DFT results

According to transition-state theory on HSE06-D3(BJ)//r2SCAN+rVV10, Mo(CO)6 adsorbed on amorphous SiO2 with 4.1 F per nm² (1.45 nm² cell, gas at 10 Pa) (remark: not checked against measurements; one patch of a glass that a learned potential made; the slab has a lower form) has a common logarithm of the fraction of sites occupied by the intact molecule at equilibrium at 250 °C, disregarding reactions of -6.9.